Computed values

As measured, TiC (Fm-3m) has a Poisson's ratio of 0.182 (rock salt), a longitudinal speed of sound of 10.12 km/s (ceramic, ultrasonic pulse-echo), a transverse speed of sound of 6.1 km/s (ceramic, 96% dense, pulse-echo ultrasonic) and a Debye temperature of 940 K (from elastic constants). When cubic TiC is calculated with DFT (r2SCAN), the VRH Poisson's ratio is 0.203, the polycrystalline P-wave velocity is 10.32 km s⁻¹, the polycrystalline transverse sound velocity is 6.295 km s⁻¹ and the θ$_{D}$ from the mean sound velocity is 955.3 K.

We ran optB88-vdW on LiHfRhPb (space group F-43m) and found that its VRH Poisson's ratio is 0.317, its polycrystalline P-wave velocity is 3.923 km s⁻¹, its polycrystalline transverse sound velocity is 2.033 km s⁻¹ and its θ$_{D}$ from the mean sound velocity is 259.4 K.

When Cd$_{3}$SbBr$_{3}$ (space group Pm$\bar{3}$m) is calculated with optB88-vdW, the VRH Poisson's ratio is 0.317, the polycrystalline P-wave velocity is 3.402 km s⁻¹, the polycrystalline transverse sound velocity is 1.761 km s⁻¹ and the θ$_{D}$ from the mean sound velocity is 190.3 K.

We ran DFT-PBEsol on antiperovskite Cu4N (space group Pm-3m) and found that its VRH Poisson's ratio is 0.347, its polycrystalline P-wave velocity is 5.450 km s⁻¹, its polycrystalline transverse sound velocity is 2.636 km s⁻¹ and its θ$_{D}$ from the mean sound velocity is 396.4 K.

When LiTaO3 (R3c) is measured, the longitudinal speed of sound is 6.19 km/s (acoustic velocity for backward Brillouin scattering), the transverse speed of sound is 3.6 km/s and the Debye temperature is 452 K (diffraction, tantalum-rich crystal, X-ray Debye-Waller factor). When LiTaO3 (trigonal, R3c) is measured, the Poisson's ratio is 0.207 (298 K, Hill average of measured adiabatic single-crystal elastic constants). We ran DFT (LDA) on cubic perovskite LiTaO$_{3}$ and found that its VRH Poisson's ratio is 0.284, its polycrystalline P-wave velocity is 7.500 km s⁻¹, its polycrystalline transverse sound velocity is 4.118 km s⁻¹ and its θ$_{D}$ from the mean sound velocity is 597.6 K.

When Ba$_{2}$UCuS$_{6}$ (space group Fm$\bar{3}$m) is calculated with DFT-PBEsol, the VRH Poisson's ratio is 0.431.

When CaIn$_{2}$O$_{4}$ (space group Fd$\bar{3}$m) is calculated with DFT-PBEsol, the VRH Poisson's ratio is 0.365, the polycrystalline P-wave velocity is 5.738 km s⁻¹, the polycrystalline transverse sound velocity is 2.642 km s⁻¹ and the θ$_{D}$ from the mean sound velocity is 366.4 K.

We ran optB86b-vdW on Cu$_{3}$Li (space group Pm$\bar{3}$m) and found that its VRH Poisson's ratio is 0.326, its polycrystalline P-wave velocity is 4.660 km s⁻¹, its polycrystalline transverse sound velocity is 2.368 km s⁻¹ and its θ$_{D}$ from the mean sound velocity is 347.2 K.

We ran DFT (LDA) on Pd$_{7}$Pb (space group Fm$\bar{3}$m) (same cell size and shape as Ag$_{7}$Pb) and found that its VRH Poisson's ratio is 0.379, its polycrystalline P-wave velocity is 3.216 km s⁻¹, its polycrystalline transverse sound velocity is 1.420 km s⁻¹ and its θ$_{D}$ from the mean sound velocity is 184.9 K.

We ran DFT (r2SCAN) on C15 TiCo2 (space group Fd-3m) and found that its VRH Poisson's ratio is 0.284, its polycrystalline P-wave velocity is 7.018 km s⁻¹, its polycrystalline transverse sound velocity is 3.853 km s⁻¹ and its θ$_{D}$ from the mean sound velocity is 560.5 K.

We ran DFT-PBEsol on TaW$_{2}$ (space group Fd$\bar{3}$m) and found that its VRH Poisson's ratio is 0.355, its polycrystalline P-wave velocity is 4.675 km s⁻¹, its polycrystalline transverse sound velocity is 2.218 km s⁻¹ and its θ$_{D}$ from the mean sound velocity is 288.8 K.

When TaNi$_{7}$ (space group P$\bar{6}$m2) is calculated with hybrid DFT (HSE06), the VRH Poisson's ratio is 0.332, the polycrystalline P-wave velocity is 5.543 km s⁻¹, the polycrystalline transverse sound velocity is 2.783 km s⁻¹ and the θ$_{D}$ from the mean sound velocity is 414.9 K.